First-principles data

- a shorted capacitor of polar (Pca21) ZrO2 (001) between Au(111) electrodes, 8 cation planes thick, fcc Au strained to fit the film, abrupt single-domain model, polarization counted from cubic fluorite: r2SCAN+rVV10 (remark: not checked against measurements) algebraically smaller principal strain of the electrode made commensurate with the film (compression negative) 4.4 %, first principal strain ε_1 of the electrode lattice-matched to the film (tension positive) 4.6 %
- a shorted capacitor of tetragonal (P4mm) PbTiO3 (001) between Cr(001) electrodes, 16 cation planes thick, ending in TiO2 below and PbO above, bcc Cr strained to fit the film, abrupt single-domain model: r2SCAN+rVV10 (remark: not checked against measurements) algebraically smaller principal strain of the electrode made commensurate with the film (compression negative) -2.8 %, first principal strain ε_1 of the electrode lattice-matched to the film (tension positive) -2.8 %